Simulation summary

| Formula | Space group | Functional | States at the Fermi level per eV per atom of its element (Nd 5d) | States at the Fermi level per eV per atom of its element (Pd 4d) | States at the Fermi level per eV per atom of its element (Sn 5s) | States at the Fermi level per eV per atom of its element (Sn 5p) |
|---|---|---|---|---|---|---|
| monoclinic Nd3Pd5Sn5 | C2/m, monoclinic | r2SCAN | 0.55 | 0.24 | 0.037 | 0.36 |